[G0W0 from r2SCAN + r2SCAN relaxation energies] Al7GaN8 [Cm], Br-for-N substitution, ordered alloy, 4b site with 3 Al and 1 Ga nearest neighbors at an average distance of 1.90 Å (remark: the host's gap may be too narrow; not converged with the cell's size; not checked against measurements): (2+/+) double donor level above the valence band = 4.60 eV, (+/0) donor level above the valence band = 4.79 eV
[r2SCAN meta-GGA] C [Fd-3m], Cr on C's site, in its lowest form at each charge: acceptor ionization energy (0/-) = 3.63 eV, d(E_T − E_V)/dp, 0/-1 level = 1 meV/GPa, pressure coefficient of the (0/-1) transition level relative to the conduction band, as depth below the CBM = 4 meV/GPa
[r2SCAN meta-GGA] wurtzite BeO [P63mc], complex formed by a B-for-Be substitution and H in an interstitial position, most stable configuration of each charge state (remark: the pair may not be bound; not checked against measurements): (2+/0) transition level above the valence band = 3.65 eV, d(E_T − E_V)/dp, +2/0 level = 2 meV/GPa, pressure coefficient of the (+2/0) transition level relative to the conduction band, as depth below the CBM = 47 meV/GPa
[DD-r2SCAN] rutile O2Sn [P42/mnm], complex formed by an In-for-Sn substitution and a N-for-O substitution, most stable configuration of each charge state (remark: the pair may not be bound; its two charges lie on unlike sites or axes; not checked against measurements): (3+/-) transition level above the valence band = 1.91 eV, d(E_T − E_V)/dp, +3/-1 level = -4 meV/GPa, pressure coefficient of the (+3/-1) transition level relative to the conduction band, as depth below the CBM = 58 meV/GPa
[HSE06 hybrid DFT] cubic O3Y2, complex formed by a N-for-O substitution and a N-for-O substitution, most stable configuration of each charge state (remark: depends on the cell's size; its two charges lie on unlike sites or axes; not checked against measurements): (4+/3+) transition level above the valence band = 0.82 eV
[r2SCAN meta-GGA] AsGa, Fe in an interstitial position, μ_tot(q = +2) = 4 μB, μ_tot(q = +1) = 3 μB, q = +2 in a metastable atomic configuration (remark: one charge would lose its carrier to a band; this method missed its lab check): (2+/+) double donor level above the valence band = -0.21 eV, (2+/+) double donor level below the conduction band = 1.17 eV
[HSE06 hybrid DFT] 4H-SiC [P63mc], B on C's site next to Mg on Si's site, on the quasi-cubic site of C and the quasi-cubic site of Si, net spin 1 μB at charge +2 and 2 μB at charge +1 (remark: it has rearranged away from the named sites; one charge is never the lowest (negative U); the same atoms are lower as another defect): (2+/+) double donor level above the valence band = 1.52 eV, (2+/+) double donor level below the conduction band = 1.62 eV
[G0W0 from r2SCAN + r2SCAN+rVV10 relaxation energies] galena (PbS) [Fm-3m], interstitial Ni (remark: a lower state may be missing; spin-orbit coupling matters here, and is left out; less sure for a partly filled d or f shell; not converged with the cell's size; not checked against measurements): (+/0) donor level above the valence band = 0.58 eV [experiment: PbS (Fm-3m): defect level below the conduction band = 0.03 eV (for Ni, donor, interstitial, Hall effect)]
[DD-RSH-CAM] monoclinic Ga2O3, C in an interstitial position (remark: a lower state may be missing; a charge may not be stable; the host's gap may be too wide; this method missed its lab check): acceptor ionization energy (0/-) = 4.80 eV, (0/-) acceptor level below the conduction band = 0.93 eV, (-/2-) double acceptor level above the valence band = 4.94 eV, (-/2-) double acceptor level below the conduction band = 0.78 eV
[DD-r2SCAN] rhombohedral LaAlO3 [R-3c], Sr on La's site, net spin 1 μB at charge 0 and 0 μB at charge -1: acceptor ionization energy (0/-) = 0.64 eV, (0/-) acceptor level below the conduction band = 5.60 eV
[DD-PBE0 on r2SCAN geometries] Pd interstitial in hydrogenated amorphous silicon carbonitride (a-SiCN:H, 39 at.% H), mean over the most stable site of each cell (remark: not checked against measurements; the glass is a bond-switching model): (2+/0) transition level above the valence band = 1.49 eV, acceptor ionization energy (0/-) = 4.47 eV
[r2SCAN meta-GGA] cubic AsB, complex formed by a Be-for-B substitution and a C-for-As substitution, most stable configuration of each charge state (remark: one charge would lose its carrier to a band; not checked against measurements): acceptor ionization energy (0/-) = 0.00 eV, d(E_T − E_V)/dp, 0/-1 level = -4 meV/GPa, pressure coefficient of the (0/-1) transition level relative to the conduction band, as depth below the CBM = -3 meV/GPa
[r2SCAN+rVV10 with HSE06 band edges] Bi3SbTe6 [R-3m], Sn-for-Te substitution, ordered alloy, Wyckoff 6c, site NN: 3 Bi, d_avg = 3.07 Å (remark: a charge may not be stable; spin-orbit coupling matters here, and is left out; this method missed its lab check): (4+/0) transition level above the valence band = 0.20 eV, (4+/0) transition level below the conduction band = 0.50 eV
[dielectric-dependent range-separated hybrid r2SCAN] S-substitutional Si in freestanding ML 1T-ZrS2 (remark: such values missed their lab check): (0/2-) transition level above the valence band = 2.25 eV, (0/2-) transition level below the conduction band = 0.60 eV, charge-state transition energy E(0/-2) on the absolute vacuum scale = -5.25 eV
[DD-r2SCAN] alpha-quartz O2Si [P3221], complex formed by a Mg-for-Si substitution and Li in an interstitial position, net spin moment: 2 μB for charge +1, 1 μB for charge 0 (remark: the spin is unsure): (+/0) donor level above the valence band = 2.93 eV, donor ionization energy (+/0) = 7.65 eV
[DD-r2SCAN] SeZn, complex formed by an In-for-Zn substitution and a Se monovacancy, most stable configuration of each charge state (remark: the pair may not be bound; not checked against measurements): (3+/+) transition level above the valence band = 0.45 eV, d(E_T − E_V)/dp, +3/+1 level = -107 meV/GPa, pressure coefficient of the (+3/+1) transition level relative to the conduction band, as depth below the CBM = 177 meV/GPa
[HSE06 hybrid DFT] 2H-MoSe2, I-for-Se substitution (remark: not converged with the cell's size; a charge may not be stable; this method missed its lab check): acceptor ionization energy (0/-) = 1.36 eV, (0/-) acceptor level below the conduction band = 0.05 eV
[HSE06 hybrid DFT] AlSb, Ca-for-Al substitution (remark: spin-orbit coupling matters here, and is left out; not checked against measurements): acceptor ionization energy (0/-) = 0.13 eV, (0/-) acceptor level below the conduction band = 1.62 eV
[HSE06 hybrid DFT] t-O2Zr, La-for-Zr substitution (remark: less sure for a partly filled d or f shell; the host's gap may be too narrow; not checked against measurements): (+/-) transition level above the valence band = 1.48 eV, (+/-) transition level below the conduction band = 4.23 eV
[DD-r2SCAN] hexagonal La2O3, C-for-O substitution, μ_tot(q = +3) = 1 μB, μ_tot(q = +2) = 2 μB, q = +3 in a metastable atomic configuration (remark: one charge is never the lowest (negative U)): (3+/2+) triple donor level above the valence band = 2.33 eV, (3+/2+) triple donor level below the conduction band = 3.70 eV
[DD-r2SCAN] wurtzite GaN [P63mc], Cd on Ga's site next to S on N's site, in its lowest form at each charge (remark: not checked against measurements): (+/0) donor level above the valence band = 0.34 eV, d(E_T − E_V)/dp, +1/0 level = -3 meV/GPa, pressure coefficient of the (+1/0) transition level relative to the conduction band, as depth below the CBM = 41 meV/GPa
[HISS] monoclinic HfO2 [P21/c], complex formed by a Lu-for-Hf substitution and an O monovacancy, O site in a shell of 3 Hf, mean radius 2.08 Å, charge states +1 and 0 with net moments of 0 μB and 1 μB respectively, the 0 state being metastable (remark: this method missed its lab check): (+/0) donor level above the valence band = 4.58 eV, donor ionization energy (+/0) = 1.99 eV
[DD-RSH-CAM] Ge4S3Se [P-1], B-for-Ge substitution, ordered alloy, Wyckoff position 2i with 2 S and 1 Se neighbors at an average distance of 2.47 Å (remark: a lower state may be missing; this method missed its lab check): (+/-) transition level above the valence band = 1.08 eV, (+/-) transition level below the conduction band = 0.49 eV
[HSE06 + a hydrogenic model with r2SCAN's band mass] clausthalite (PbSe), Ag in an interstitial position (remark: a lower state may be missing; spin-orbit coupling matters here, and is left out; less sure for a partly filled d or f shell; this method missed its lab check): (+/0) donor level above the valence band = 0.72 eV, donor ionization energy (+/0) = 0.00 eV